Calculated properties

With HSE06 hybrid DFT, we obtain for Pr4Cu2O7 [C2/m] (remark: 4f levels left out) a theoretical bandgap energy of 3.23 eV. Calculations on Hf2VIr3(02-21) surface [R-3m] with r2SCAN meta-GGA yield a surface energy σ of 2.67 J m-2.